crystal & case & theory & remark & result \\
\hline
CH₃CHOH adsorbed on Mo(110) with an Cl precoverage of 8.9 nm⁻² & A = 1.12 nm² & optB88-vdW//rev-vdW-DF2 & the same calculation in rev-vdW-DF2 missed its lab check on clean surfaces; the layer rearranges into a higher form than its reference, and a lower one may exist; an adsorbed state may be short-lived & reaction energy to form it from the gases CH₄, H₂O and H₂ 2.85 eV; weakening of adsorption relative to the clean surface (positive if weaker) 1.88 eV \\
OOH(ads) on CH₂CHCH₂-precovered Ru(0001) with a CH₂CHCH₂ areal density of 2.9 × 10^14 cm⁻² & A = 1.02 nm² & RPBE//rev-vdW-DF2 & the same calculation in rev-vdW-DF2 missed its lab check on clean surfaces; an adsorbed state may be short-lived & formation energy (reference species: H₂O(g), H₂(g)) 3.78 eV \\
SiH2CH3 adsorbed on Si-terminated PtSi(011) (axes b < a < c) precovered with 7.6 F per nm² & 1.58 nm² cell & rev-vdW-DF2 & this method missed its lab check on clean surfaces; the surface itself rearranges; the layer rearranges into a lower form than its reference; may include a further rebuilding of the surface & reaction energy to form it from the gases CH₄, SiH₄ and H₂ -0.29 eV; weakening of adsorption relative to the clean surface (positive if weaker) 0.49 eV \\
H interstitial near the o-Hf₀.₅Zr₀.₅O₂(100)/a-Al₂O₃ interface & 6.5 Å into the orthorhombic Hf0.5Zr0.5O2 from interface 1, bonded to 1 O at charge +1, bonded to 1 Hf + 1 Zr at charge -1, Fermi level at the VBM of orthorhombic Hf0.5Zr0.5O2, against H2 molecules & r²SCAN & one site in one model; the H stays a proton, with its electrons on the stack's own atoms; not checked against measurements & E^f (q = 0) 2.51 eV \\